Within ωB97M-V//ωB97X-D3(BJ), the gas-phase ion-pair formation e⁻ + ZnCl(NEtMe) → ZnCl⁻ + NEtMe⁺ (rearranged) + e⁻ (remark: not checked against measurements) is found to have a 0 K thermochemical threshold energy of 5.91 eV. Within ωB97M-V//ωB97X-D3(BJ), the gas-phase dissociative electron attachment e⁻ + InMe2I → InMe2 + I⁻ (remark: not checked against measurements) is found to have a 0 K thermochemical threshold energy of 0.21 eV. Within B2GP-PLYP-D3(BJ)//ωB97X-D3(BJ), the gas-phase dissociative ionization e⁻ + WO2(OH)(OtBu) → WO2(OH) + OtBu⁺ (rearranged) + 2 e⁻ (remark: not checked against measurements) is found to have a 0 K thermochemical threshold energy of 10.86 eV. Within B2GP-PLYP-D3(BJ)//ωB97X-D3(BJ), the gas-phase reaction e + CHFBrI → CHFBr + I⁺ + 2e (remark: this method's mean absolute error is over its lab check's limit) is found to have a 0 K thermochemical threshold energy of 12.31 eV. Within ωB97M-V//ωB97X-D3(BJ), the gas-phase dissociative ionization e⁻ + Si(CH2Ph)Cl3 → SiCl3⁺ + CH2Ph + 2 e⁻ (remark: not checked against measurements) is found to have a 0 K thermochemical threshold energy of 11.30 eV. the gas-phase dissociative electron attachment e⁻ + WOCl4(OH2) → WCl4(OH2) + O⁻ was studied in PBE0-D3(BJ)//ωB97X-D3(BJ) (remark: not checked against measurements), where its 0 K thermochemical threshold energy equals 4.46 eV. the gas-phase dissociative electron attachment e⁻ + V(vinyl)Cl3 → V(vinyl)Cl2⁻ (rearranged) + Cl was studied in ωB97M-V//ωB97X-D3(BJ) (remark: not checked against measurements; unsure, as CCSD(T) disagrees), where its 0 K thermochemical threshold energy equals 0.73 eV. the loss of Br⁻ from CFClBr on gas-phase electron attachment to leave neutral CFCl was studied in PBE0-D3(BJ)//ωB97X-D3(BJ) (remark: not checked against measurements), where its 0 K thermochemical threshold energy equals -1.12 eV.